An O atom (bonded to 2 Ga and 1 Zn; 2.46 Å from the defect) at an O vacancy holding one H (charge -1; as H on metal; the missing O was bonded to 1 Ga and 3 Zn; nearest metals Zn at 1.5 Å, Zn at 1.6 Å, Zn at 1.8 Å, Zn at 2.0 Å and Zn at 3.3 Å) in non-crystalline Ga-Zn oxide of metal composition Ga:Zn = 1:2 was studied in r²SCAN (remark: not checked against measurements; a learned potential made the glass; metals trap two of the electrons, and in HSE06 such forms are almost never as stable as charge +1; without the cell's charged background, about 0.2 eV higher per unit of positive charge; with the core hole its sign may differ), where its initial-state O 1s binding-energy shift (relative to its element's mean in the defect-free film) equals 0.00 eV and its initial-state O 1s binding-energy shift (relative to the same atom without the defect) equals -0.09 eV.
Within r²SCAN+rVV10, an N atom (in a molecule with no bond to the surface; bonded to 2 C and Si; accepting an H bond from O) of intact adsorbed SiMe3(NMe2) on Si(100)-(2×1) slab with one OH at the same end of every dimer in a row and one H at the opposite end (at a coverage of 0.85/nm²) is found to have a bond length N-C of 1.46 Å, a bond length N-Si of 1.77 Å, a hydrogen-bond length from H to its acceptor (accepted from O) of 1.60 Å and a height above the adsorbate-free surface's top heavy atom of 2.3 Å.